At the r2SCAN level, Zn2SiO5 (space group Imm2, no. 44) shows an enthalpy of formation of -1.87 eV/atom.
At the r²SCAN+rVV10 level, La14P12Br3 (space group I4/m) shows an enthalpy of formation of -1.82 eV/atom.
According to r2SCAN, Ta3C (space group C2/m) has an enthalpy of formation of -0.41 eV/atom.
At the r2SCAN level, Tl2Hg4Zn3Sn3O16 (space group P2, no. 3) shows an enthalpy of formation of -1.16 eV/atom.
According to r2SCAN, PbHf2O6 (space group P42/mnm, no. 136) has an enthalpy of formation of -2.80 eV/atom.
At the r²SCAN+rVV10 level, Hf3B4C (space group R-3m, no. 166) shows an enthalpy of formation of -1.07 eV/atom.
At the r²SCAN+rVV10 level, Sc4Bi3Te (space group Cmmm, no. 65) shows an enthalpy of formation of -0.98 eV/atom.
At the r2SCAN level, LuB3 (space group Cmmm, no. 65) shows an enthalpy of formation of -0.40 eV/atom.
According to r2SCAN, Hf6PtSb2 (space group P-62m) has an enthalpy of formation of -0.69 eV/atom.
At the r2SCAN level, Ni9Ge2Si (space group P-3m1) shows an enthalpy of formation of -0.23 eV/atom.
According to r2SCAN, RaLaFe2O5 (space group Pmm2, no. 25) has an enthalpy of formation of -2.46 eV/atom.
According to PBEsol, Sc2Ti13Re4Os2B18 (space group Cmmm, no. 65) has an enthalpy of formation of -0.88 eV/atom.
According to r2SCAN, BiScHf2O8 (space group P2) has an enthalpy of formation of -2.95 eV/atom.
According to r2SCAN, Li2SrHfO4 (space group I-42m) has an enthalpy of formation of -2.94 eV/atom.
At the r²SCAN+rVV10 level, rock salt HfC shows an enthalpy of formation of -1.12 eV/atom. When HfC (Fm-3m) is measured, the formation enthalpy is -226 kJ/mol, or -1.17 eV/atom (298 K).
According to r2SCAN, MnFe4CoRh2 (space group P4/mmm) has an enthalpy of formation of -0.23 eV/atom.